a-InGaZnO4 obtained at a quenching rate of 270 K ps⁻¹, Ga atom (bonded to 4 O; 3.01 Å from the defect) at an O vacancy (charge 0; the missing O was bonded to 1 In and 2 Ga; nearest metals Ga at 1.7 Å, In at 2.0 Å, Ga at 2.1 Å, Ga at 3.0 Å and Zn at 3.3 Å) by DFT-r2SCAN (remark: not checked against measurements; a learned potential made the glass; with the core hole its sign may differ) -> initial-state Ga 1s binding energy relative to the average for gallium in the defect-free film -0.16 eV, initial-state Ga 1s core-level binding energy shift relative to the same atom in the defect-free structure -0.23 eV